Computed values

When tetragonal MoSi₂(110) ∥ wurtzite AlN(0001̄) (N-terminated) coincidence interface with S on an Si site (Γ = 1/0.71 atoms/nm², 4:9 interface supercell, twisted by 0.1°, AlN lattice strained -2.8% and -3.1%) is calculated with DFT (r2SCAN) (remark: not checked against measurements; an idealized interface, with no sites tried inside the AlN; the conductor would break within itself first; the fracture surfaces are metastable), the free-surface segregation energy from a substitutional site in bulk MoSi₂ (negative if bound), solute on the MoSi₂ fracture surface is -3.59 eV. When a layer of atomic F on the N-terminated ε-TaN(10-11) surface (F coverage of 9.5 atoms/nm²) is calculated with BEEF-vdW on rescaled rev-vdW-DF2 geometries (remark: the same calculation in rev-vdW-DF2 missed its lab check on pure metals), the average F adsorption energy referenced to gaseous HF less half a H₂ molecule, negative if exothermic is -1.80 eV. When the band of the Al-O stretch of OH bonded to two Al (the higher in wavenumber of 2 such; one mode per cell) at the reacting site after the step O-SiMe3* + TiCl4 → O-TiCl3* + SiMe3Cl (earlier: SiMe3(NMe2) binds at O-H and loses NMe2 as HNMe2) on hydroxylated α-Al2O3(0001), with 15.3 bridging OH per nm² (1.4 nm² cell) is calculated with rev-vdW-DF2 (remark: such values missed their lab check in r2SCAN+rVV10; the product may have lower forms; less sure, as it couples to atoms that were held), the harmonic frequency ω is 685 cm^-1. When Mg substituting for In adjacent to N substituting for O in cubic In₂O₃ (charge +2, spin 1, on the In site with 6 O at a mean 2.19 Å, about C1 symmetry, nucleus: O with 1 N at 1.26 Å and 1 Mg at 2.16 Å, 1.26 Å from the atom with the most spin) is calculated with DD-PBE0 on HSE06 geometries, the ¹⁷O isotropic hyperfine coupling constant is -24.0 MHz, the A_dip(¹⁷O) (A∥ = A_iso + 2A_dip) is 25.6 MHz, the ¹⁷O C_Q is -7.57 MHz and the atomic spin population (Voronoi partitioning) is 0.563 electrons. We ran DFT (r2SCAN) on Pd at the fcc Cu Σ13 (431)[1̄11] symmetric tilt boundary (1 solute atom per 0.98 nm²) (remark: not checked against measurements) and found that its E(solute at its as-cleaved free-surface site) − E(solute on a substitutional site in bulk Cu) is -0.09 eV. We ran rev-vdW-DF2//r2SCAN+rVV10 on the etch step PF3(g) → F (on 2 Ga) + PF2 (on 1 Ga and 1 O), with the surface's Ga-O parted (PF3 breaking its P-F bond) on bare β-Ga2O3(010) (1.37 nm² cell) (remark: not checked against measurements; the path starts from an adduct; the saddle covers only a later part of the step; the saddle covers only part of the step; the surface is metastable, as it has a lower form) and found that its back-reaction barrier is 1.78 eV. We ran HSE06-D3(BJ)//r2SCAN+rVV10 on the reaction Al-O-H* + Sn(NMe2)4 → Al-O-Sn(NMe2)3* + HNMe2 (next cycle's ligand exchange; following O-H* + AlMe3 → O-AlMe2* + CH4 and then O-AlMe2* + H2O → O-AlMe(OH)* + CH4 and then O-AlMe(OH)* + H2O → O-Al(OH)2* + CH4; the grafted Al is bonded to one O and one OH of the surface) on α-cristobalite SiO₂(101) at a hydroxyl coverage of 4.9 nm⁻² (one OH per silanol Si) (simulation box cross-sectional area: 1.63 nm2) (remark: not checked against measurements; the starting surface has a lower form) and found that its overall reaction energy ΔE (isolated reactants → isolated products) is -1.29 eV, its energy of the separated products relative to the separated reactants for the best site identified is -1.48 eV, its energy of reaction with all products still adsorbed, relative to the isolated reactants is -1.98 eV and its energy cost of releasing the product molecule from the surface into the gas phase is 0.69 eV. We ran TASK on an O vacancy next to 2 substitutional N on 2 neighboring O sites, near the interface of amorphous SiO₂ on amorphous InGaZnO₄ (at a depth of 6.4 Å in amorphous InGaZnO₄ from interface 1) (remark: one site in one model; a metastable level in HSE06; the glass itself may hold the carrier; a nearby site is lower; a lower state of another sort isn't counted; the defect moves or rebonds away from this site; includes a wider rearrangement of the stack; the same calculation in HSE06 missed its lab check) and found that its E_t − E_v (+2/+1), a-InGaZnO₄ is 0.10 eV and its E_t − E_v (+1/0), a-InGaZnO₄ is 0.80 eV. When one additional C atom incorporated in an amorphous Ti₄₇N₃₃O₂₀ matrix (one cell, migration-limiting saddle on the easiest endless route, neighbours N 1.38 Å, Ti 1.97 Å, Ti 1.98 Å, Ti 2.02 Å, zero-point energy not included) is calculated with RPBE on rescaled r2SCAN geometries (remark: not checked against measurements; a most stable site has a host atom moved to another place, and a lower one may have been missed; an unconverged hop may be higher; for H in metallic glasses such barriers are mostly above the measured ones; a learned potential made the glass), the activation energy for diffusion is 3.84 eV. When a single W adatom on C-covered Pt(111) (θ_C = 0.25 ML) is calculated with r2SCAN+rVV10 (remark: the added element's arrangement is assumed), the nearest-neighbour distance to C at the saddle point for the most facile hop is 1.97 Å, the saddle-point height over the outermost atom of the clean surface, lowest-energy hopping path is 1.08 Å, the QTAIM (Bader) charge at the saddle point of the lowest-barrier hop is 1.14 e and the unsigned Hirshfeld spin moment of the adatom in the transition state for the easiest hop is 1.73 Bohr magnetons. When a free-standing 0.76 nm thick (111) film of CoSi (P213) (12 atomic layers, unlike faces with the top one Co-terminated and cut 0.71 Å above the next Si layer, with 3 N atoms/nm² adsorbed in an ordered layer on the top face) is calculated with DFT (r2SCAN) (remark: not checked against measurements; magnetic here, unlike the bulk, perhaps spuriously), the E_ads per N atom (vs. ½ N₂, negative = exothermic, ZPE excluded) is -0.54 eV. When tetragonal YPt₂Si₂ (I4/mmm) is calculated with RPBE (remark: not checked against measurements; the lattice has imaginary phonons at 295 K in one or more functionals), the Sharvin conductance per unit area through the (001) plane is 0.726 ×10¹⁵ S/m², the Sharvin conductance per unit area through the (100) plane is 0.603 ×10¹⁵ S/m², the Sharvin conductance per unit area through the (110) plane is 0.593 ×10¹⁵ S/m², the Sharvin conductance per unit area through the (101) plane is 0.640 ×10¹⁵ S/m², the Sharvin conductance per unit area through the (111) plane is 0.614 ×10¹⁵ S/m² and the orientation-averaged ballistic conductance per unit area is 0.658 ×10¹⁵ S/m². When cleavage of Si₃H₈* into SiH₃SiH₂SiH₂* and H* on CsCl-structured RuSi(110) with Ru/Si termination and 12.3 preadsorbed O per nm² (slab area 0.97 × 10⁻¹⁴ cm² per cell) is calculated with r2SCAN+rVV10//rev-vdW-DF2 (remark: not checked against measurements; the surface itself rearranges; the layer rearranges into a lower form than its reference; an adsorbed state may be short-lived; it may split as it lands; the layer has a lower arrangement that the search missed; the search may have missed a lower arrangement of the layer; may include a further rebuilding of the surface), the reaction energy relative to isolated adsorbed species, without coadsorbate interactions is -0.05 eV. We ran DFT (r2SCAN) on a Ga atom (bonded to 4 O at 1.82 to 1.88 Å) (the lower in coupling of 2 such) in amorphous In-Ga-Zn oxide (In:Ga:Zn = 1:2:1) (defect-free, quenched sample 8) (remark: such values missed their lab check; a learned potential made the glass) and found that its quadrupole interaction constant C_Q of the ⁷¹Ga nucleus is 13.1 MHz and its EFG asymmetry parameter η is 0.36. When Ga substituting for Al adjacent to Zn substituting for Al in w-AlN (charge 0, spin 1/2, about Cs symmetry, nucleus: Zn with 4 N at 1.96 to 2.21 Å, part of the defect, 2.21 Å from the atom with the most spin) is calculated with hybrid DFT (HSE06) (remark: the isotropic part lacks core polarization), the ⁶⁷Zn A-tensor principal value closest to zero is -32.9 MHz, the ⁶⁷Zn HFC tensor eigenvalue of intermediate magnitude is -58.7 MHz and the largest-magnitude principal value of the ⁶⁷Zn hyperfine tensor is -60.9 MHz. When PtF₅I + HI → PtF₄I₂ + HF (gas-phase protonolysis) is calculated with ωB97M-V//ωB97X-D3(BJ) (remark: this method missed its lab check on activation energies; a lower saddle may exist; one step's saddle wasn't found in DFT; strong spin-orbit coupling is left out), the relative enthalpy of the triplet transition state for step 2 of 2 at 298 K (separated reactants = 0) is -161.8 kJ/mol.